Ni₃Mn₃Li₅Mg in Imm2, no. 44 was studied in r2SCAN, where its computed VBM–CBM gap equals 0.0 eV.
NbTaPbBaO₆ in F-43m, no. 216 was studied in PBEsol, where its ΔHf equals -2.5 eV/atom.
TiNi in P31m, no. 157 (under uniaxial strain of +2% in the [0001] direction) was studied in PBEsol, where its lattice constant a equals 7.108 Å, its cell parameter along the c axis equals 5.391 Å, its ρ_calc equals 6.751 g cm⁻³, its average nearest-neighbor distance equals 2.453 Å, its minimum distance from Ni to its nearest neighbors equals 2.402 Å and its maximum first-shell bond length around nickel equals 2.990 Å. When unstrained TiNi (austenite, Pm-3m) is measured, the density is 6.45 g/cm³.
Zn₃CoTi₈ in P4/mmm, no. 123 ([110], [001] shear strain component = +1.5%) was studied in r2SCAN, where its average nearest-neighbor distance equals 2.690 Å, its minimum distance from Zn to its nearest neighbors equals 2.729 Å and its maximum first-shell bond length around zinc equals 3.000 Å.
Within PBEsol, Lu₃C₂ in P-3m1, no. 164 is found to have a density of states within about 0.2 eV of the Fermi energy of 0.556 states/eV per atom, a Voigt–Reuss–Hill shear modulus of 35.87 GPa, a Young's modulus (Voigt–Reuss–Hill average) of 90.25 GPa, an elastic stiffness c11 of 188.9 GPa, an elastic stiffness c12 of 47.85 GPa and an elastic stiffness c13 of 16.10 GPa.
Ca5MgSe6 in P-62m was studied in HSE06, where its mean atomic volume equals 31 Å³ per atom.
Al₂CuNiRu₂ in P4mm, no. 99 was studied in MACE-MPA-0 (machine-learned potential), where its ΔHf equals -0.3 eV/atom.
TiAg2Al in P4/mmm was studied in r2SCAN+SOC, where its density of states within about 0.2 eV of the Fermi energy equals 0.472 states/eV per atom, its highest spin moment of any atom equals 0.923 μB and its largest magnitude of the atomic orbital moment μL equals 0.010 μB.
Within PET-MAD-S 1.6 (machine-learned potential), orthorhombic SnTi₃ ((001)-plane biaxial strain: -4.5%) is found to have a mean atomic volume of 17 Å³ per atom.
RuCr₃Ta₂ in R-3m, no. 166 was studied in LDA, where its computed VBM–CBM gap equals 0.0 eV.
Within PBEsol, Rb2SI4 in I4/mmm is found to have a bulk elastic modulus of 9 GPa.
Cd₆STe₅ in P3m1, no. 156 was studied in PET-MAD-S 1.6 (machine-learned potential), where its ΔHf equals -0.6 eV/atom.
HfCe₂N₂S₂ in I4/mmm, no. 139 was studied in PBEsol+SOC, where its density of states within about 0.2 eV of the Fermi energy equals 1.693 states/eV per atom, its highest spin moment of any atom equals 0.837 μB and its largest magnitude of the atomic orbital moment μL equals 0.706 μB.
Within HSE06, L12 Sn₃La in Pm-3m, no. 221 is found to have a density of states within about 0.4 eV of the Fermi energy of 0.466 states/eV per atom.
Within OFR2, Ni₂N in P4₂/mnm, no. 136 is found to have a density of states within about 0.2 eV of the Fermi energy of 1.079 states/eV per atom.
Pb₃ZnS₄ in R-3m, no. 166 was studied in PET-OMAD-S (machine-learned potential), where its mean atomic volume equals 23 Å³ per atom.